Calculated properties

According to binary-encounter-Bethe (BEB) theory on Hartree-Fock orbitals with an ωB97M-V threshold, gaseous B(SH)2 (name: bis(sulfanyl)boron) (remark: not checked against measurements) has a total electron-impact ionization cross section at 50 eV of 9.62 Å², a total electron-impact ionization cross section at 70 eV of 9.76 Å², a total electron-impact ionization cross section at 100 eV of 9.13 Å², a total electron-impact ionization cross section at 200 eV of 6.83 Å², a total electron-impact ionization cross section at 500 eV of 3.82 Å² and a total electron-impact ionization cross section at 1000 eV of 2.27 Å².
According to binary-encounter-Bethe (BEB) theory on Hartree-Fock orbitals with an ωB97M-V threshold, gaseous Mo(CO)5(OH2) (name: aquapentacarbonylmolybdenum) (remark: not checked against measurements; its ionization threshold is unsure; Hartree-Fock's electronic state may differ from DFT's) has a total electron-impact ionization cross section at 50 eV of 18.5 Å², a total electron-impact ionization cross section at 70 eV of 20.5 Å², a total electron-impact ionization cross section at 100 eV of 20.8 Å², a total electron-impact ionization cross section at 200 eV of 17.6 Å², a total electron-impact ionization cross section at 500 eV of 10.9 Å² and a total electron-impact ionization cross section at 1000 eV of 6.75 Å².
At the binary-encounter-Bethe (BEB) theory on Hartree-Fock orbitals with an ωB97M-V threshold level, gaseous ZrCp2Cl (name: chlorobis(cyclopentadienyl)zirconium) (remark: not checked against measurements; Hartree-Fock's electronic state may differ from DFT's) shows a total electron-impact ionization cross section at 50 eV of 27.7 Å², a total electron-impact ionization cross section at 70 eV of 29.0 Å², a total electron-impact ionization cross section at 100 eV of 28.1 Å², a total electron-impact ionization cross section at 200 eV of 22.1 Å², a total electron-impact ionization cross section at 500 eV of 12.9 Å² and a total electron-impact ionization cross section at 1000 eV of 7.78 Å².
At the binary-encounter-Bethe (BEB) theory on Hartree-Fock orbitals with an ωB97M-V threshold level, gaseous W(OMe)2 (name: dimethoxotungsten) (remark: not checked against measurements; Hartree-Fock's electronic state may differ from DFT's; a ground state's spin is unsure) shows a total electron-impact ionization cross section at 50 eV of 13.0 Å², a total electron-impact ionization cross section at 70 eV of 13.8 Å², a total electron-impact ionization cross section at 100 eV of 13.5 Å², a total electron-impact ionization cross section at 200 eV of 10.9 Å², a total electron-impact ionization cross section at 500 eV of 6.55 Å² and a total electron-impact ionization cross section at 1000 eV of 4.01 Å².
According to binary-encounter-Bethe (BEB) theory on Hartree-Fock orbitals with an ωB97M-V threshold, gaseous InH(OtBu) (name: (tert-butoxo)hydridoindium) (remark: not checked against measurements) has a total electron-impact ionization cross section at 50 eV of 15.2 Å², a total electron-impact ionization cross section at 70 eV of 16.3 Å², a total electron-impact ionization cross section at 100 eV of 16.1 Å², a total electron-impact ionization cross section at 200 eV of 13.1 Å², a total electron-impact ionization cross section at 500 eV of 7.92 Å² and a total electron-impact ionization cross section at 1000 eV of 4.87 Å².
At the binary-encounter-Bethe (BEB) theory on Hartree-Fock orbitals with an ωB97M-V threshold level, gaseous Ir(hfac)(C2H4) (name: (ethylene)(hexafluoroacetylacetonato)iridium) (remark: not checked against measurements; Hartree-Fock's electronic state may differ from DFT's) shows a total electron-impact ionization cross section at 50 eV of 22.2 Å², a total electron-impact ionization cross section at 70 eV of 25.1 Å², a total electron-impact ionization cross section at 100 eV of 26.0 Å², a total electron-impact ionization cross section at 200 eV of 22.6 Å², a total electron-impact ionization cross section at 500 eV of 14.3 Å² and a total electron-impact ionization cross section at 1000 eV of 8.99 Å².
According to binary-encounter-Bethe (BEB) theory on Hartree-Fock orbitals with an ωB97M-V threshold, gaseous Sn(tBu)(NMe2) (name: (tert-butyl)(dimethylamido)tin) (remark: not checked against measurements) has a total electron-impact ionization cross section at 50 eV of 21.9 Å², a total electron-impact ionization cross section at 70 eV of 22.9 Å², a total electron-impact ionization cross section at 100 eV of 22.0 Å², a total electron-impact ionization cross section at 200 eV of 17.1 Å², a total electron-impact ionization cross section at 500 eV of 9.85 Å² and a total electron-impact ionization cross section at 1000 eV of 5.93 Å².
At the binary-encounter-Bethe (BEB) theory on Hartree-Fock orbitals with an ωB97M-V threshold level, gaseous Al(NH2)2 (name: diamidoaluminium) (remark: not checked against measurements) shows a total electron-impact ionization cross section at 50 eV of 8.13 Å², a total electron-impact ionization cross section at 70 eV of 8.39 Å², a total electron-impact ionization cross section at 100 eV of 8.02 Å², a total electron-impact ionization cross section at 200 eV of 6.23 Å², a total electron-impact ionization cross section at 500 eV of 3.60 Å² and a total electron-impact ionization cross section at 1000 eV of 2.17 Å².